{"compound": "gas-phase reaction AuMe3(NCMe) → AuMe3 + MeCN", "system": "NCMe: acetonitrile", "method": "ωB97M-V//PBE0-D3(BJ)", "remark": "this method missed its lab check", "free energy change ΔG for the reaction at 500 K, 1 bar [kJ mol⁻¹]": 7, "free energy change ΔG for the reaction at 700 K, 1 bar [kJ mol⁻¹]": -24}
{"compound": "gas-phase reaction [B(SiH3)3]2 → 2 B(SiH3)3", "method": "ωB97M-V//PBE0-D3(BJ)", "remark": "not checked against measurements", "free energy change ΔG for the reaction at 500 K, 1 bar [kJ mol⁻¹]": 121, "free energy change ΔG for the reaction at 700 K, 1 bar [kJ mol⁻¹]": 81}